Computed values

[HSE06+D3] C4H2N4S4 (C2/c), at 6 GPa: calculated direct band gap = 4.088 eV
[WC] trigonal MgCaSrH6 (P3m1): volume per atom = 11.0 Å3/atom
[HSE] cubic Ag7Co (Fm-3m), using the CoPd7 cell parameters: electronic density of states near the Fermi level (within about 0.2 eV) = 0.232 states/eV per atom, spin polarization P close to the Fermi level = 0.03 %, largest local magnetic moment (spin contribution) = 2.046 Bohr magnetons
[r²SCAN] K2CaBr4 (I4/mmm): reciprocal of the direction-averaged inverse hole effective mass = 1.907 m₀
[SCAN] HgZnO2 (R-3m): electron effective mass m* = 0.34 m₀
[vdW-DF] orthorhombic B3N2Sb (Fmm2): electronic density of states near the Fermi level (within about 0.2 eV) = 0.166 states/eV per atom
[SevenNet-l3i5 (machine-learned potential)] Nb4VCu5 (P4/mmm): volume per atom = 14.6 Å3/atom
[PET-MAD-S 1.6 (machine-learned potential)] orthorhombic CoFeMn2 (Amm2), ε_biax = +1% in the (001) plane: strain-induced change in total energy = 3.034 meV per atom, direction-averaged in-plane stress σip (positive for tension) = 4.627 GPa
[r2SCAN+D3(BJ)] 2H-NbS2 (P63/mmc), +2.25% biaxial strain in the (0001) plane: volume per atom = 19.8 Å3/atom
[GGA-PBEsol] bilayer nickelate Ni2La3O6: electronic density of states near the Fermi level (within about 0.4 eV) = 0.487 states/eV per atom
[r²SCAN] cubic Al7Co (Fm-3m): volume per atom = 14.6 Å3/atom
[PBEsol+D3] monoclinic Sn5SSe4 (C2/m), at a pressure of 3 GPa: calculated band-gap energy = 0.00 eV
[SevenNet-0 (machine-learned potential)] tetragonal NiPt4Co4 (I4/mmm): volume per atom = 13.1 Å3/atom
[r²SCAN] Ni3Ag3Ga2 (Pmmm): volume per atom = 13.8 Å3/atom
[r²SCAN] orthorhombic Sn3Sc4Ge (Pmm2), -2% [001] uniaxial strain: electronic density of states near the Fermi level (within about 0.2 eV) = 0.545 states/eV per atom, strain-induced change in total energy = 5.102 meV per atom, tension-positive uniaxial stress = -3.478 GPa
[PBEsol+DMFT] cubic Co4N (Pm-3m), ε_biax = +0.75% in the (001) plane: largest local d moment surviving at long times in the paramagnet = 1.737 Bohr magnetons, largest instantaneous d-shell magnetic moment = 1.921 Bohr magnetons